Calculated properties

r2SCAN+rVV10 run on hydroxylated α-cristobalite SiO2(101) (single silanols, 4.9 OH/nm²), band of the Si-O stretch of OH bonded to Si (mixed with the bend of OH bonded to Si; motion of the slab's own bonds; 8 modes per cell) at the reacting site before the step O-H* + HfI4 → O-HfI3* + HI, 1.6 nm² cell (remark: such values missed their lab check in r2SCAN+rVV10) finished: ω_harm (lowest mode of the band) = 890 1/cm, harmonic frequency ω of the band's highest-frequency mode = 957 1/cm, harmonic wavenumber ν̃ probed by a surface-normal electric field = 926 1/cm, harmonic wavenumber ν̃ probed by an in-plane electric field = 914 1/cm
r2SCAN+rVV10 run on amorphous Si3N4 at surface coverages of 4.3 nm⁻² for NH2 and 4.3 nm⁻² for NH, band of the symmetric N-H stretch of NH2 bonded to Si (2 modes per cell) at the reacting site before the step N-H* + HfCl4 → N-HfCl3* + HCl, 1.2 nm² cell (remark: such values missed their lab check in r2SCAN+rVV10; one small patch, and a learned potential made the glass) finished: ω_harm (lowest mode of the band) = 3476 1/cm, harmonic frequency ω of the band's highest-frequency mode = 3501 1/cm
r2SCAN+rVV10 run on OH-terminated amorphous InGaZnO4 (6.9 OH nm⁻²), band of the Zn-O stretch of O bonded to Al and two Zn (2 modes per cell) at the reacting site after the step O-H* + O-AlCl2* → (O)2AlCl* + HCl (earlier: AlCl3 monomer binds at O-H and loses Cl as HCl), 1.2 nm² cell (remark: such values missed their lab check in r2SCAN+rVV10; one small patch, and a learned potential made the glass; other bonds also changed, which the equation doesn't show; the product may have lower forms) finished: ω_harm (lowest mode of the band) = 495 1/cm, harmonic frequency ω of the band's highest-frequency mode = 509 1/cm, harmonic wavenumber ν̃ probed by a surface-normal electric field = 499 1/cm, harmonic wavenumber ν̃ probed by an in-plane electric field = 509 1/cm
r2SCAN+rVV10 run on Ge(111):H with one H on every atop site, band of the Ge-H stretch of GeH bonded to three Ge (4 modes per cell) at the reacting site after the step Ge-H* + Hf(NMe2)4 → Ge-Hf(NMe2)3* + HNMe2, 1.2 nm² cell (remark: the product may have lower forms) finished: ω_harm (lowest mode of the band) = 2007 1/cm, harmonic frequency ω of the band's highest-frequency mode = 2029 1/cm
r2SCAN+rVV10 run on clean Ir(111), band of the antisymmetric C-H stretch of CH3 bonded to Pt (6 modes per cell) at the reacting site after the step Pt(MeCp)Me3 → C9H15Pt* + H* (Pt(MeCp)Me3 dissociates at a C-H bond of the ring's methyl), 1.0 nm² cell (remark: such values missed their lab check in r2SCAN+rVV10; the product may have lower forms) finished: ω_harm (lowest mode of the band) = 3094 1/cm, harmonic frequency ω of the band's highest-frequency mode = 3133 1/cm
r2SCAN+rVV10 run on clean silicon (100) surface with p(2×2) dimer buckling, band of the rock of CH3 bonded to N (mixed with the bend of CH bonded to two C and Hf; antisymmetric N-C stretch of CH3 bonded to N; the 2nd highest in wavenumber of 3 such; 8 modes per cell) at the reacting site after the step HfCp(NMe2)3 → Hf(C5H5)(NMe2)2* + NMe2*, 1.2 nm² cell (remark: the product may have lower forms) finished: ω_harm (lowest mode of the band) = 1083 1/cm, harmonic frequency ω of the band's highest-frequency mode = 1173 1/cm
r2SCAN+rVV10 run on α-Al2O3(0001) (hydroxylated, bridging OH: 15.3 nm⁻²), band of the Al-O stretch of OH bonded to two Al (3 modes per cell) at the reacting site after the step O-H* + HfI4 → O-HfI3* + HI, 1.4 nm² cell (remark: such values missed their lab check in r2SCAN+rVV10; the product may have lower forms; less sure, as it couples to atoms that were held) finished: ω_harm (lowest mode of the band) = 677 1/cm, harmonic frequency ω of the band's highest-frequency mode = 698 1/cm
r2SCAN+rVV10 run on AlN(10-10) fully covered with Al–NH2 and N–H groups (one adsorbate per top-layer Al or N), band of the rock of NH2 bonded to Al (mixed with the Al-N stretch of NH2 bonded to Al; 2 modes per cell) at the reacting site after the step N-H* + MoO2Cl2 → N-MoO2Cl* + HCl, 0.9 nm² cell (remark: the product may have lower forms) finished: ω_harm (lowest mode of the band) = 756 1/cm, harmonic frequency ω of the band's highest-frequency mode = 767 1/cm
r2SCAN+rVV10 run on bare monoclinic ZrO2(-111), band of the rock of CH3 bonded to N (mixed with the antisymmetric N-C stretch of CH3 bonded to N; the 2nd highest in wavenumber of 3 such; 3 modes per cell) at the reacting site after the step SiMe3(NMe2) → SiMe3* + NMe2*, 1.3 nm² cell (remark: such values missed their lab check in r2SCAN+rVV10; the product may have lower forms) finished: ω_harm (lowest mode of the band) = 1117 1/cm, harmonic frequency ω of the band's highest-frequency mode = 1140 1/cm